DFT results

## Cu<sub>2</sub>AgAsS<sub>4</sub>(230) surface [Pmn2<sub>1</sub>]
r²SCAN+rVV10 results
remark: perhaps lowered by a distortion
γ<sub>surf</sub>: 0.44 J/m2

## Be<sub>2</sub>Li<sub>3</sub>As<sub>2</sub>Cl(001) surface [I4/mmm]
DFT-r2SCAN results
γ<sub>surf</sub>: 0.22 J/m2